Calculated properties

Calculations on MoNbW₃ [Fmm2] with GGA-PBEsol yield a DOS within ~0.2 eV of EF of 0.448 states/eV per atom, a Hill shear modulus of 128.2 GPa, an aggregate Young's modulus Y (VRH) of 334.3 GPa, a Voigt-Reuss-Hill Poisson ratio ν_VRH of 0.304, a vL (polycrystal) of 5.431 km/s and an aggregate shear-wave velocity VS of 2.881 km/s.